First-principles data

ordered Ta0.5Nb0.5AsP [#6]; SevenNet-l3i5 (machine-learned potential); V/N 17.0 Å3/atom
Y2AuMg intermetallic [#225], biaxially strained by +1% in the (111) plane; DFT-r2SCAN; V/N 25.0 Å3/atom
Pb2TiSiO6 [P4/mmm]; DFT-PBEsol; V/N 11.2 Å3/atom
Cu3AgZn intermetallic [#15]; PET-OMat-S (machine-learned potential); V/N 13.5 Å3/atom
copper niobium selenide (CuNbSe3) [#148]; MACE-MPA-0 (machine-learned potential); V/N 20.4 Å3/atom
Au2InGa2 intermetallic [#194], uniaxially strained by +2% along [0001]; optB86b-vdW; V/N 20.6 Å3/atom
Co3Ni intermetallic [#139], uniaxially strained by -1% along [110]; SevenNet-0 (machine-learned potential); V/N 10.9 Å3/atom
scandium silver vanadium sulfide (Sc3Ag3VS8) [#166]; HISS (remark: doubtful); V/N 20.0 Å3/atom